r²SCAN+rVV10 run on CuIn3Se5 (space group P1) finished: NN Cu–Se separation = 2.39 Å, NN In–Se separation = 2.57 Å
DFT (r2SCAN) run on monoclinic Li1 Nb1 O6 U1 (space group P2_1/c) finished: electric field gradient (EFG) Vzz at lithium nuclei = -0.23 ×10²¹ V/m², Li quadrupolar asymmetry parameter ηQ = 0.11, magnitude of e²qQ/h at the Li site = 0.227 MHz, Li NQR frequency ν_NQR (highest line) = 0.114 MHz, electric field gradient (EFG) Vzz at uranium nuclei = 73.4 ×10²¹ V/m², U quadrupolar asymmetry parameter ηQ = 0.19
DFT (r2SCAN) run on tetragonal Ba1 Co2 Gd1 O5 (space group P4/mmm) finished: average gadolinium spin moment with its induced spin polarisation included = 6.98 μB, average cobalt spin moment with its induced spin polarisation included = 2.61 μB
DFT (r2SCAN) run on tetragonal As1 Mn2 (space group P4/nmm) finished: 3d-projected electron count per Mn site in the occupied bands = 5.6, centroid of the occupied Mn 3d PDOS (EF = 0) = -3.21 eV, 4s-projected electron count per As site in the occupied bands = 1.7, centroid of the occupied As 4s PDOS (EF = 0) = -12.25 eV, 4p-projected electron count per As site in the occupied bands = 4.3, centroid of the occupied As 4p PDOS (EF = 0) = -4.35 eV
hybrid DFT (HSE06) run on trigonal Mg1 O6 Pt1 Te1 (space group P-31c) finished: calculated minimum direct band gap = 4.04 eV, calculated fundamental gap including spin–orbit effects = 3.97 eV, calculated minimum vertical band gap in the presence of SOC = 4.05 eV
r²SCAN+U run on monoclinic Fe1 Np1 O5 Sr1 (space group C2/c) finished: NN Fe–O separation = 1.96 Å, NN Np–O separation = 2.00 Å, NN Sr–O separation = 2.47 Å
hybrid DFT (HSE06) run on rhombohedral Ag1 Cl6 Na2 Sb1 (space group R3) finished: calculated electronic band gap = 3.38 eV
DFT (r2SCAN) run on trigonal F6 Rh1 Zn1 (space group P-31c) finished: electric field gradient (EFG) Vzz at zinc nuclei = -1.37 ×10²¹ V/m², Zn quadrupolar asymmetry parameter ηQ = 0.00, magnitude of e²qQ/h at the Zn site = 4.04 MHz, Zn NQR frequency ν_NQR (highest line) = 1.21 MHz, electric field gradient (EFG) Vzz at rhodium nuclei = 24.0 ×10²¹ V/m², Rh quadrupolar asymmetry parameter ηQ = 0.00